Calculated properties

| Crystal | System | Method | Remark | ΔG°(25 °C) [kJ/mol] |
|---|---|---|---|---|
| aqueous conversion of [Cu(C2H6O2)(H2O)2]⁺ (distorted T-shaped, singlet, ligand bound by 1 alcohol OH, protonated at alcohol O and coordinated alcohol O) to [Cu(C2H6O2)(H2O)3]⁺ (tetrahedral, singlet, ligand bound by 1 alcohol OH, protonated at alcohol O and coordinated alcohol O) | balanced by liquid water; ligand, in any protonation state: ethylene glycol | ωB97M-V/SMD//B3LYP-D4 with no outer waters | not checked against measurements | 7.7 |
| the aqueous conversion of [CoCl4(OH)]²⁻ (trigonal bipyramidal, quintet) to [CoCl4(OH)(H2O)]²⁻ (octahedral, singlet) | balanced by liquid water | ωB97M-V/SMD//B3LYP-D4 with 12 explicit outer waters and a learned potential's vibrations | not checked against measurements; unsure by about 10 kJ/mol | 11.0 |
| aqueous conversion of [La(C2O4)(OH)(H2O)5] (distorted dodecahedral, singlet, ligand bound by 2 carboxyl O) to [La(C2O4)(OH)(H2O)4] (pentagonal bipyramidal, singlet, ligand bound by 2 carboxyl O) | balanced by liquid water; ligand, in any protonation state: oxalate | ωB97M-V/SMD//B3LYP-D4 with no outer waters | not checked against measurements | -6.6 |
| aqueous conversion of [Ta(C6H12NO3)(OH)2] (distorted octahedral, singlet, ligand bound by 3 alcohol O and 1 amine N) to [Ta(C6H13NO3)(OH)3] (pentagonal bipyramidal, singlet, ligand bound by 2 alcohol O, 1 alcohol OH and 1 amine N, protonated at coordinated alcohol O) | balanced by liquid water; ligand, in any protonation state: triethanolamine | r²SCAN-D4/SMD//B3LYP-D4 with no outer waters | not checked against measurements | 28.0 |
| aqueous conversion of [Sr(SO4)(OH)(H2O)5]⁻ (capped trigonal prismatic, singlet, ligand bound by 1 sulfuryl O) to [Sr(SO4)(OH)(H2O)3]⁻ (trigonal prismatic, singlet, ligand bound by 2 sulfuryl O) | balanced by liquid water; ligand, in any protonation state: sulfate | ωB97M-V/SMD//B3LYP-D4 with no outer waters | not checked against measurements | 6.9 |
| aqueous conversion of [Y(C6H4O2)(OH)(H2O)5] (dodecahedral, singlet, ligand bound by 2 phenolic O) to [Y(C6H4O2)(OH)(H2O)4] (pentagonal bipyramidal, singlet, ligand bound by 2 phenolic O) | balanced by liquid water; ligand, in any protonation state: catecholate | ωB97M-V/SMD//B3LYP-D4 with 12 explicit outer waters and a learned potential's vibrations | not checked against measurements; unsure by about 10 kJ/mol | 6.0 |
| aqueous conversion of [Hg(NH2OH)(OH)(H2O)2]⁺ (distorted seesaw, singlet, ligand bound by 1 amine N, protonated at O on N) to [Hg(NH2OH)(OH)]⁺ (linear, singlet, ligand bound by 1 amine N, protonated at O on N) | balanced by liquid water; ligand, in any protonation state: hydroxylamine | LC-ωPBE-D3(BJ)/SMD//B3LYP-D4 with no outer waters | not checked against measurements | -12.3 |
| aqueous conversion of [Fe(C2H4NO2)2(H2O)2] (octahedral, quintet, ligand bound by 2 amine N and 2 carboxyl O) to [Fe(C2H4NO2)2(H2O)] (trigonal bipyramidal, quintet, ligand bound by 2 amine N and 2 carboxyl O) | balanced by liquid water; ligand, in any protonation state: glycinate | ωB97M-V/SMD//B3LYP-D4 with no outer waters | not checked against measurements | 3.4 |